{"formula": "trigonal CsNaPtC2", "sg": "P3m1, no. 156", "xc": "DFT-r2SCAN", "heat of formation [eV atom⁻¹]": -0.05}
{"formula": "orthorhombic UNb2B4", "sg": "Immm, no. 71", "case": "no spin", "xc": "DFT-r2SCAN", "heat of formation [eV atom⁻¹]": -0.60}
{"formula": "Pb3Cl5F", "sg": "Imm2", "xc": "DFT-HSE06", "heat of formation [eV atom⁻¹]": -1.40}
{"formula": "orthorhombic NaSr2InSn2", "sg": "Pmc21, no. 26", "case": "no spin", "xc": "DFT-PBE", "heat of formation [eV atom⁻¹]": -0.51}
{"formula": "orthorhombic Ca5MgB2N6", "sg": "Cmmm, no. 65", "xc": "DFT-r2SCAN", "heat of formation [eV atom⁻¹]": -1.20}
{"formula": "trigonal Ca2FeTeCl4", "sg": "P-3m1, no. 164", "xc": "r2SCAN+U+rVV10", "heat of formation [eV atom⁻¹]": -2.00}
{"formula": "ScSiTe3", "sg": "R-3", "xc": "HSE06+D3", "heat of formation [eV atom⁻¹]": -0.81}
{"formula": "rhombohedral ScCr3S6", "sg": "R3, no. 146", "xc": "DFT-r2SCAN", "heat of formation [eV atom⁻¹]": -1.28}
{"formula": "RhO(OH)", "sg": "R3m", "xc": "r2SCAN+rVV10", "heat of formation [eV atom⁻¹]": -1.00}
{"formula": "α-bismuth monobromide", "sg": "C2/m, no. 12", "xc": "r2SCAN+D4", "heat of formation [eV atom⁻¹]": -0.54}
{"formula": "monoclinic AuTeCl", "sg": "P21/c, no. 14", "xc": "r2SCAN+rVV10", "heat of formation [eV atom⁻¹]": -0.39}
{"formula": "B3C2N3", "sg": "Imm2", "xc": "r2SCANh", "heat of formation [eV atom⁻¹]": -0.91}